Relaxed structures from a DFT study of P on S's site at the S core of the 30° Shockley partial in ZnS (F-43m)

They can include metastable forms and reference structures, such as a clean host or a free molecule. Learned potentials proposed many of the starting structures, and made any amorphous part.

The defect in the dipole's cell (PS287Zn288, charge +1), relaxed in r2SCAN:
576
Lattice="20.4859 -18.6917 0.9476 19.2474 18.6917 -1.1336 0 0 15.2456" pbc="T T T"
Zn 12.668 9.676 -0.462
Zn 25.894 9.751 -0.529
S 12.692 12.033 -0.461
S 25.886 12.061 -0.489
S 21.55 5.832 -0.363
Zn 17.096 6.567 -0.363
Zn 23.729 6.633 -0.424
S 17.094 8.91 -0.399
S 23.707 8.952 -0.443
Zn 19.294 9.701 -0.395
S 19.311 12.038 -0.378
Zn 14.911 12.793 -0.39
Zn 21.512 12.838 -0.407
Zn 21.615 3.507 -0.277
S 21.547 15.171 -0.344
Zn 17.181 15.932 -0.307
S 17.501 -0.414 -0.051
S 24.028 -0.401 -0.07
Zn 19.651 0.388 -0.08
Zn 26.156 0.44 -0.102
S 22.011 -3.502 0.101
Zn 17.587 -2.74 0.115
Zn 24.202 -2.739 0.119
Zn 12.943 0.298 0.124
S 15.425 -3.55 0.195
S 28.752 -3.443 0.222
Zn 15.459 -5.864 0.266
Zn 28.738 -5.829 0.308
S 13.288 -6.7 0.376
Zn 8.845 -5.874 0.549
Zn 11.052 -2.802 0.52
Zn 30.993 -2.78 0.541
S 8.834 -3.575 0.627
S 35.444 -3.55 0.625
Zn 4.503 -2.712 0.735
S 37.776 -0.417 0.749
S 4.574 -0.375 0.841
S 31.183 -0.403 0.809
Zn 8.934 0.39 0.826
Zn 35.608 0.379 0.8
Zn 2.408 0.412 0.901
S 35.745 2.708 0.983
P 10.991 -0.565 1.137
Zn 4.814 3.528 1.077
Zn 31.469 3.596 1.113
S 9.258 2.729 1.152
S 31.445 5.889 1.184
Zn 7.107 6.614 1.23
Zn 29.257 0.624 1.316
S 29.254 2.869 1.348
Zn 11.537 3.367 1.418
S 11.549 5.75 1.403
Zn 27.018 6.682 1.355
S 27.007 8.984 1.367
Zn 24.801 12.856 1.425
S 18.238 5.82 1.549
S 24.85 5.856 1.479
Zn 13.758 6.536 1.488
Zn 20.429 6.606 1.54
S 13.772 8.895 1.451
S 20.408 8.936 1.51
Zn 15.98 9.674 1.503
Zn 22.602 9.732 1.468
S 16.006 12.021 1.516
S 22.604 12.057 1.493
Zn 18.214 12.81 1.532
S 16.126 2.697 1.6
S 22.738 2.719 1.639
Zn 18.309 3.489 1.632
Zn 24.887 3.543 1.558
S 18.259 15.149 1.594
Zn 20.469 15.957 1.572
S 20.752 -0.399 1.85
S 27.327 -0.384 1.834
Zn 16.435 0.381 1.848
Zn 22.911 0.397 1.824
S 14.329 -0.468 1.929
S 23.074 -15.945 2.018
S 18.705 -3.513 2.031
S 25.358 -3.485 2.045
Zn 20.885 -2.731 2
Zn 18.706 -15.176 2.055
S 18.761 -12.846 2.13
S 25.367 -12.822 2.105
Zn 20.968 -12.053 2.096
S 20.985 -9.717 2.125
Zn 23.19 -8.942 2.124
S 23.185 -6.598 2.097
Zn 18.754 -5.842 2.107
Zn 25.389 -5.839 2.13
Zn 14.341 -2.783 2.115
Zn 27.567 -2.753 2.091
Zn 14.414 -12.057 2.218
S 27.617 -9.722 2.185
Zn 16.59 -8.953 2.179
S 16.567 -6.632 2.174
S 29.85 -6.609 2.231
S 14.396 -9.751 2.265
Zn 29.836 -8.98 2.278
Zn 12.189 -6 2.305
S 12.227 -3.723 2.302
Zn 9.966 -8.958 2.394
S 9.955 -6.653 2.44
Zn 32.076 -5.888 2.388
S 32.114 -3.524 2.449
Zn 34.356 -2.777 2.534
Zn 7.767 -2.726 2.527
S 5.565 -3.515 2.629
S 7.739 -0.396 2.679
S 34.488 -0.428 2.696
Zn 32.358 0.423 2.738
Zn 38.873 0.39 2.667
S 1.313 -0.395 2.803
Zn 5.618 0.435 2.778
Zn 34.698 3.518 2.902
S 32.483 2.733 3.004
S 5.907 2.757 2.987
Zn 8.166 3.482 3.058
S 8.207 5.831 3.146
Zn 30.348 6.67 3.106
S 10.453 8.916 3.249
Zn 28.118 3.637 3.267
S 28.14 5.923 3.251
Zn 10.442 6.548 3.289
Zn 12.667 9.674 3.348
Zn 25.903 9.767 3.282
S 25.905 12.082 3.317
S 11.062 -0.583 3.359
S 12.769 2.647 3.376
S 14.905 5.796 3.407
S 21.554 5.836 3.449
Zn 17.106 6.576 3.448
Zn 23.733 6.64 3.388
S 17.096 8.916 3.413
S 23.715 8.96 3.368
Zn 19.297 9.704 3.417
S 12.691 12.031 3.35
S 19.311 12.039 3.434
Zn 14.91 12.793 3.422
Zn 21.512 12.837 3.405
S 26.007 2.746 3.47
Zn 14.965 3.454 3.478
Zn 21.617 3.511 3.536
S 21.545 15.169 3.468
Zn 17.18 15.931 3.508
S 19.445 2.716 3.555
Zn 13.169 0.35 3.749
Zn 19.649 0.392 3.75
Zn 26.158 0.442 3.714
S 17.493 -0.405 3.791
S 24.03 -0.399 3.75
Zn 21.987 -15.164 3.927
S 22.012 -3.5 3.921
Zn 17.597 -2.733 3.936
Zn 24.204 -2.738 3.935
S 19.775 -15.967 3.956
S 22.057 -12.828 4
Zn 17.682 -12.057 4.046
Zn 24.27 -12.049 4.011
S 24.3 -9.705 4.033
Zn 19.882 -8.944 4.035
S 19.865 -6.611 4.018
S 26.524 -6.586 4.046
Zn 22.061 -5.838 3.999
S 15.433 -3.542 4.036
S 28.752 -3.443 4.034
S 15.479 -12.854 4.118
S 17.683 -9.731 4.084
Zn 26.513 -8.944 4.082
Zn 15.461 -5.86 4.088
Zn 28.737 -5.829 4.12
Zn 11.087 -2.852 4.118
Zn 13.299 -8.993 4.19
S 13.29 -6.692 4.221
S 11.08 -9.72 4.288
Zn 8.863 -5.838 4.353
S 35.443 -3.551 4.437
S 8.867 -3.519 4.407
Zn 30.993 -2.78 4.352
Zn 4.501 -2.716 4.548
Zn 9.015 0.351 4.495
S 31.183 -0.402 4.621
S 37.776 -0.418 4.569
Zn 35.608 0.378 4.615
S 4.55 -0.382 4.669
Zn 2.392 0.414 4.726
S 35.746 2.706 4.798
S 9.339 2.651 4.941
Zn 4.812 3.53 4.893
Zn 31.47 3.602 4.927
S 31.446 5.896 4.998
Zn 7.106 6.612 5.044
Zn 29.258 0.628 5.13
S 29.255 2.873 5.161
Zn 11.594 3.371 5.243
S 11.558 5.748 5.209
Zn 27.02 6.692 5.166
S 27.013 8.997 5.178
Zn 24.812 12.867 5.233
S 24.853 5.861 5.292
Zn 13.765 6.542 5.301
S 13.774 8.898 5.262
S 20.412 8.938 5.321
Zn 15.982 9.677 5.315
Zn 22.606 9.737 5.279
S 16.008 12.024 5.328
S 22.614 12.064 5.301
Zn 18.217 12.811 5.344
S 16.116 2.703 5.415
Zn 18.304 3.485 5.445
Zn 24.886 3.546 5.37
S 18.239 5.819 5.361
Zn 20.43 6.607 5.352
S 18.264 15.151 5.408
Zn 20.475 15.956 5.387
S 22.736 2.72 5.453
S 27.329 -0.383 5.648
Zn 22.904 0.399 5.642
S 14.158 -0.412 5.716
S 20.743 -0.399 5.675
Zn 16.324 0.376 5.65
S 23.073 -15.944 5.829
Zn 20.881 -2.73 5.819
Zn 18.706 -15.177 5.871
S 18.762 -12.846 5.945
S 25.366 -12.821 5.918
Zn 20.968 -12.053 5.912
S 20.987 -9.718 5.939
Zn 23.191 -8.941 5.937
S 23.187 -6.598 5.911
Zn 18.752 -5.836 5.925
Zn 25.39 -5.838 5.942
S 18.698 -3.507 5.858
S 25.36 -3.484 5.859
Zn 27.569 -2.751 5.903
Zn 14.282 -2.739 5.906
Zn 14.412 -12.045 6.037
S 27.618 -9.724 5.995
Zn 16.589 -8.943 5.998
S 16.563 -6.621 6
S 29.85 -6.611 6.042
S 14.395 -9.736 6.095
Zn 29.836 -8.981 6.088
Zn 12.163 -5.864 6.098
S 12.125 -3.56 6.067
Zn 9.971 -8.93 6.201
S 9.957 -6.621 6.246
Zn 32.076 -5.888 6.199
S 32.114 -3.525 6.26
Zn 34.356 -2.778 6.346
Zn 7.801 -2.692 6.341
S 5.595 -3.502 6.429
S 7.866 -0.372 6.418
S 34.487 -0.429 6.51
Zn 5.714 0.412 6.542
Zn 32.358 0.425 6.55
Zn 38.88 0.388 6.487
S 1.321 -0.396 6.631
Zn 34.698 3.521 6.714
S 5.935 2.746 6.782
S 32.484 2.735 6.815
Zn 8.198 3.445 6.843
S 8.219 5.808 6.939
Zn 30.349 6.688 6.916
Zn 28.118 3.645 7.078
S 28.142 5.932 7.061
Zn 10.445 6.547 7.097
S 10.454 8.915 7.057
Zn 25.9 9.765 7.094
S 25.897 12.078 7.13
S 12.767 2.677 7.206
S 14.908 5.805 7.22
Zn 23.729 6.637 7.2
S 17.101 8.92 7.224
S 23.713 8.958 7.18
Zn 12.668 9.674 7.16
Zn 19.302 9.708 7.228
S 12.692 12.032 7.162
S 19.32 12.044 7.245
Zn 14.912 12.793 7.234
Zn 21.522 12.843 7.215
S 26.008 2.749 7.281
Zn 14.962 3.462 7.3
Zn 21.607 3.505 7.349
S 21.55 5.832 7.261
Zn 17.11 6.58 7.26
S 21.568 15.175 7.277
Zn 17.183 15.931 7.321
S 19.432 2.712 7.369
S 10.953 -0.531 7.475
Zn 26.157 0.445 7.526
S 17.416 -0.397 7.591
S 24.029 -0.399 7.562
Zn 13.005 0.36 7.625
Zn 19.591 0.385 7.554
Zn 21.991 -15.167 7.743
S 22.012 -3.501 7.735
Zn 17.555 -2.725 7.746
Zn 24.203 -2.738 7.747
S 19.78 -15.969 7.769
S 22.06 -12.831 7.813
Zn 24.272 -12.051 7.825
S 24.302 -9.706 7.844
Zn 19.885 -8.944 7.848
S 19.867 -6.611 7.831
Zn 22.062 -5.839 7.812
S 15.373 -3.501 7.838
S 28.754 -3.444 7.845
S 15.48 -12.852 7.93
Zn 17.683 -12.055 7.859
S 17.686 -9.729 7.896
Zn 26.514 -8.944 7.892
S 26.526 -6.586 7.857
Zn 15.437 -5.825 7.898
Zn 28.739 -5.83 7.93
Zn 13.282 -8.926 7.996
S 13.248 -6.611 8.021
Zn 11.027 -2.722 8.009
S 11.078 -9.698 8.097
Zn 8.851 -5.841 8.167
S 35.445 -3.551 8.249
S 8.841 -3.534 8.228
Zn 30.994 -2.78 8.164
Zn 4.529 -2.709 8.353
S 31.182 -0.402 8.432
S 37.777 -0.419 8.383
Zn 9.093 0.374 8.386
Zn 35.609 0.377 8.427
S 4.631 -0.374 8.462
Zn 2.453 0.406 8.53
S 35.749 2.705 8.607
Zn 4.834 3.519 8.691
Zn 31.471 3.607 8.736
S 9.316 2.701 8.774
S 31.446 5.902 8.805
Zn 7.115 6.607 8.835
Zn 29.259 0.631 8.938
S 29.256 2.876 8.97
S 11.557 5.769 9.025
Zn 27.019 6.694 8.978
S 27.012 8.998 8.991
Zn 24.814 12.87 9.049
Zn 11.568 3.396 9.058
S 24.851 5.86 9.103
Zn 13.767 6.547 9.116
S 13.776 8.903 9.074
S 20.412 8.937 9.133
Zn 15.985 9.679 9.127
Zn 22.605 9.737 9.091
S 16.011 12.026 9.139
S 22.615 12.065 9.114
S 16.105 2.704 9.235
Zn 24.881 3.545 9.181
S 18.236 5.817 9.174
Zn 20.427 6.605 9.164
Zn 18.221 12.813 9.154
S 18.273 15.153 9.217
Zn 20.486 15.957 9.193
S 22.731 2.718 9.263
Zn 18.294 3.482 9.262
Zn 22.887 0.395 9.445
S 20.721 -0.4 9.469
S 27.331 -0.383 9.457
Zn 16.279 0.376 9.489
S 23.092 -15.949 9.636
Zn 20.865 -2.731 9.624
S 14.104 -0.396 9.577
Zn 18.709 -15.179 9.682
S 25.375 -12.829 9.724
Zn 20.97 -12.055 9.723
S 20.99 -9.72 9.749
Zn 23.193 -8.943 9.748
S 23.19 -6.6 9.721
Zn 18.743 -5.833 9.73
S 18.679 -3.504 9.656
S 25.362 -3.486 9.668
Zn 27.57 -2.751 9.714
Zn 14.246 -2.718 9.745
S 18.765 -12.849 9.754
Zn 14.409 -12.028 9.84
S 27.621 -9.727 9.8
Zn 16.585 -8.932 9.802
S 16.551 -6.609 9.797
Zn 25.392 -5.839 9.752
S 14.387 -9.716 9.886
Zn 29.838 -8.982 9.898
S 29.851 -6.611 9.853
Zn 12.137 -5.812 9.937
S 12.073 -3.499 9.946
Zn 9.969 -8.923 10.016
Zn 32.077 -5.888 10.01
S 9.947 -6.615 10.063
S 32.115 -3.525 10.071
S 5.598 -3.497 10.249
Zn 34.356 -2.777 10.157
Zn 7.812 -2.709 10.165
S 7.934 -0.378 10.272
S 34.485 -0.429 10.32
Zn 38.896 0.387 10.291
S 1.342 -0.395 10.426
Zn 5.761 0.411 10.369
Zn 32.356 0.426 10.359
Zn 34.698 3.52 10.52
S 5.935 2.748 10.597
S 32.483 2.735 10.623
Zn 8.179 3.494 10.659
Zn 30.349 6.683 10.726
S 8.213 5.844 10.752
Zn 28.117 3.642 10.887
S 28.142 5.928 10.871
Zn 10.445 6.557 10.916
S 10.455 8.924 10.872
Zn 25.898 9.764 10.907
S 25.894 12.077 10.947
S 12.732 2.658 11.015
S 14.899 5.793 11.035
Zn 23.728 6.636 11.011
S 17.097 8.915 11.035
S 23.711 8.957 10.992
Zn 12.67 9.677 10.973
Zn 19.298 9.705 11.039
S 12.694 12.035 10.973
Zn 14.913 12.794 11.044
Zn 21.519 12.842 11.027
S 26.007 2.747 11.09
Zn 14.934 3.444 11.117
S 21.549 5.831 11.072
Zn 17.101 6.573 11.072
S 19.317 12.041 11.056
S 21.565 15.175 11.09
Zn 17.185 15.932 11.128
S 19.431 2.71 11.181
Zn 21.605 3.504 11.16
Zn 26.154 0.442 11.331
S 17.42 -0.401 11.399
S 24.027 -0.402 11.362
Zn 19.592 0.382 11.36
Zn 22.001 -15.171 11.547
S 22.01 -3.503 11.534
Zn 12.95 0.34 11.483
S 19.787 -15.97 11.578
S 22.065 -12.834 11.621
Zn 24.278 -12.055 11.63
S 19.866 -6.613 11.631
Zn 22.061 -5.84 11.618
Zn 17.547 -2.728 11.555
Zn 24.201 -2.739 11.554
S 15.479 -12.852 11.728
Zn 17.683 -12.057 11.664
S 17.686 -9.731 11.695
S 24.304 -9.709 11.654
Zn 19.884 -8.945 11.654
Zn 26.516 -8.947 11.698
S 26.527 -6.588 11.667
Zn 15.434 -5.826 11.706
Zn 28.739 -5.831 11.741
S 15.366 -3.505 11.65
S 28.754 -3.445 11.656
Zn 13.282 -8.932 11.799
S 13.248 -6.62 11.822
S 11.079 -9.705 11.906
Zn 11.024 -2.727 11.924
Zn 8.851 -5.843 11.99
Zn 30.994 -2.78 11.975
S 8.838 -3.537 12.063
S 35.447 -3.55 12.059
Zn 4.526 -2.708 12.171
S 31.182 -0.402 12.242
S 37.779 -0.418 12.184
Zn 9.016 0.405 12.223
Zn 35.611 0.378 12.233
S 4.633 -0.372 12.268
Zn 2.454 0.406 12.335
S 11.055 -0.512 12.366
S 35.748 2.707 12.415
Zn 4.827 3.521 12.504
Zn 31.469 3.6 12.546
S 9.276 2.73 12.585
S 31.445 5.894 12.615
Zn 29.255 0.626 12.747
Zn 7.108 6.62 12.654
S 29.254 2.871 12.78
S 11.55 5.759 12.839
Zn 27.018 6.686 12.788
S 27.01 8.989 12.801
Zn 11.544 3.375 12.874
S 24.85 5.857 12.913
Zn 13.759 6.539 12.929
S 13.774 8.897 12.886
S 20.408 8.935 12.944
Zn 15.982 9.675 12.938
Zn 22.602 9.735 12.902
S 22.61 12.062 12.927
Zn 24.808 12.868 12.864
S 16.105 2.694 13.043
Zn 24.885 3.543 12.991
S 18.233 5.815 12.985
Zn 20.424 6.604 12.975
S 16.008 12.023 12.95
Zn 18.217 12.811 12.965
S 18.265 15.151 13.027
Zn 20.476 15.957 13.002
S 22.735 2.717 13.072
Zn 18.291 3.48 13.072
S 20.743 -0.403 13.265
S 27.327 -0.385 13.266
Zn 16.313 0.364 13.317
Zn 22.902 0.395 13.25
S 23.088 -15.949 13.448
Zn 20.875 -2.734 13.428
Zn 18.71 -15.178 13.489
S 25.373 -12.827 13.536
Zn 20.971 -12.055 13.53
S 23.187 -6.6 13.53
Zn 18.749 -5.841 13.535
S 18.694 -3.513 13.451
S 25.36 -3.487 13.477
Zn 27.568 -2.753 13.524
S 14.165 -0.407 13.451
S 18.764 -12.848 13.562
Zn 14.411 -12.049 13.643
S 20.988 -9.72 13.558
S 27.618 -9.717 13.614
Zn 16.589 -8.947 13.606
Zn 23.193 -8.944 13.557
S 16.561 -6.628 13.593
Zn 25.391 -5.841 13.562
Zn 14.259 -2.721 13.577
S 14.394 -9.74 13.68
Zn 29.837 -8.977 13.712
S 29.851 -6.607 13.665
Zn 9.969 -8.943 13.828
Zn 12.158 -5.874 13.765
Zn 32.077 -5.886 13.822
S 12.116 -3.582 13.816
S 9.952 -6.639 13.877
S 32.115 -3.523 13.883
Zn 34.357 -2.776 13.967
Zn 7.804 -2.704 13.996
S 5.589 -3.5 14.068
S 7.867 -0.373 14.128
S 34.487 -0.428 14.128
Zn 38.886 0.389 14.097
S 1.329 -0.395 14.226
Zn 5.71 0.416 14.206
Zn 32.357 0.423 14.17
Zn 34.698 3.518 14.331
S 32.482 2.732 14.435
S 5.913 2.752 14.417
Zn 8.155 3.501 14.48
Zn 30.347 6.667 14.538
S 8.205 5.85 14.569
Zn 28.117 3.635 14.699
S 28.139 5.921 14.683
Zn 10.441 6.554 14.726
S 10.453 8.922 14.684
S 12.727 2.629 14.823
S 14.896 5.781 14.845
S 26.007 2.745 14.902
Zn 14.926 3.427 14.919
S 19.444 2.712 14.987
S 19.781 -15.968 15.389
Zn 21.995 -15.168 15.357
S 22.061 -12.831 15.432
Zn 24.275 -12.052 15.442
S 19.865 -6.613 15.444
Zn 22.06 -5.84 15.43
S 15.478 -12.855 15.541
Zn 17.682 -12.059 15.475
S 17.683 -9.733 15.508
S 24.301 -9.707 15.466
Zn 19.882 -8.946 15.465
Zn 26.514 -8.945 15.515
S 26.524 -6.586 15.48
Zn 13.297 -8.999 15.604
S 11.078 -9.723 15.718
